With r2SCAN+rVV10, we obtain for Ga$_{2}$Ba$_{3}$Se$_{6}$ in C2/c, monoclinic a number of 5p electrons per barium atom in filled states of 6.0, a barycentre of the filled part of the Ba 5p band referenced to the valence band edge E$_{v}$ of -12.53 eV, a number of 4s electrons per gallium atom in filled states of 1.0, a barycentre of the filled part of the Ga 4s band referenced to the valence band edge E$_{v}$ of -7.04 eV, a number of 4p electrons per gallium atom in filled states of 1.8 and a number of 4p electrons per selenium atom in filled states of 5.0.
Calculations on ZnAuFe in P4/nmm, tetragonal with r2SCAN yield a number of 3d electrons per iron atom in filled states of 6.8, a normalized first moment of the occupied Fe 3d projected density of states about E$_{F}$ of -2.65 eV, a number of 5d electrons per gold atom in filled states of 9.8, a normalized first moment of the occupied Au 5d projected density of states about E$_{F}$ of -4.74 eV, a number of 3d electrons per zinc atom in filled states of 10 and a normalized first moment of the occupied Zn 3d projected density of states about E$_{F}$ of -7.64 eV.
Calculations on MgSr$_{3}$Ge$_{2}$ in Ibam, orthorhombic with r2SCAN yield a number of 4s electrons per germanium atom in filled states of 1.7, a barycentre of the filled part of the Ge 4s band referenced to the valence band edge E$_{v}$ of -7.42 eV, a number of 4p electrons per germanium atom in filled states of 4.4 and a barycentre of the filled part of the Ge 4p band referenced to the valence band edge E$_{v}$ of -1.07 eV.
Calculations on La3Rh2Cu2Ge2Si2 in Immm with r2SCAN yield a number of 3p electrons per silicon atom in filled states of 2.8 and a normalized first moment of the occupied Si 3p projected density of states about E$_{F}$ of -3.54 eV.
Calculations on C14H16N2O3 in P-1 with r2SCAN+rVV10 yield a number of 2p electrons per carbon atom in filled states of 2.7, a barycentre of the filled part of the C 2p band referenced to the valence band edge E$_{v}$ of -5.44 eV, a number of 1s electrons per hydrogen atom in filled states of 0.7, a barycentre of the filled part of the H 1s band referenced to the valence band edge E$_{v}$ of -5.70 eV, a number of 2p electrons per oxygen atom in filled states of 4.3 and a barycentre of the filled part of the O 2p band referenced to the valence band edge E$_{v}$ of -4.59 eV.
Calculations on UPaO$_{5}$ in C2/c, monoclinic with r2SCAN yield a number of 5f electrons per uranium atom in filled states of 2.6, a barycentre of the filled part of the U 5f band referenced to the valence band edge E$_{v}$ of -2.09 eV, a number of 2p electrons per oxygen atom in filled states of 4.5 and a barycentre of the filled part of the O 2p band referenced to the valence band edge E$_{v}$ of -3.73 eV.
With r2SCAN, we obtain for Pd$_{2}$Mg$_{4}$Sc$_{5}$ in Pbam, orthorhombic a number of 3d electrons per scandium atom in filled states of 2.0, a normalized first moment of the occupied Sc 3d projected density of states about E$_{F}$ of -1.30 eV, a number of 4d electrons per palladium atom in filled states of 9.3 and a normalized first moment of the occupied Pd 4d projected density of states about E$_{F}$ of -3.71 eV.
With r2SCAN+rVV10, we obtain for C$_{8}$H$_{20}$N$_{6}$NiS$_{2}$ in P-1, triclinic a number of 3d electrons per nickel atom in filled states of 8.7, a barycentre of the filled part of the Ni 3d band referenced to the valence band edge E$_{v}$ of -1.21 eV, a number of 2p electrons per carbon atom in filled states of 2.8, a barycentre of the filled part of the C 2p band referenced to the valence band edge E$_{v}$ of -6.23 eV, a number of 2p electrons per nitrogen atom in filled states of 3.4 and a barycentre of the filled part of the N 2p band referenced to the valence band edge E$_{v}$ of -5.39 eV.
With r2SCAN, we obtain for MnNiAu in Cmcm a number of 3d electrons per manganese atom in filled states of 5.6, a normalized first moment of the occupied Mn 3d projected density of states about E$_{F}$ of -3.08 eV, a number of 3d electrons per nickel atom in filled states of 8.9, a normalized first moment of the occupied Ni 3d projected density of states about E$_{F}$ of -1.65 eV, a number of 5d electrons per gold atom in filled states of 9.7 and a normalized first moment of the occupied Au 5d projected density of states about E$_{F}$ of -5.23 eV.
With r2SCAN, we obtain for Ag$_{3}$Y$_{5}$ in P4/mmm, tetragonal a number of 4d electrons per yttrium atom in filled states of 2.1, a normalized first moment of the occupied Y 4d projected density of states about E$_{F}$ of -1.37 eV, a number of 4d electrons per silver atom in filled states of 9.7 and a normalized first moment of the occupied Ag 4d projected density of states about E$_{F}$ of -5.20 eV.
Calculations on AuPd$_{3}$Ni$_{2}$ in P4/mmm, tetragonal with r2SCAN yield a number of 3d electrons per nickel atom in filled states of 8.7, a normalized first moment of the occupied Ni 3d projected density of states about E$_{F}$ of -2.00 eV, a number of 4d electrons per palladium atom in filled states of 9.4, a normalized first moment of the occupied Pd 4d projected density of states about E$_{F}$ of -2.93 eV, a number of 5d electrons per gold atom in filled states of 9.7 and a normalized first moment of the occupied Au 5d projected density of states about E$_{F}$ of -4.29 eV.
With r2SCAN, we obtain for Ti9Ni2Ru18B8 in P4/mbm a number of 2p electrons per boron atom in filled states of 2.5 and a normalized first moment of the occupied B 2p projected density of states about E$_{F}$ of -4.35 eV.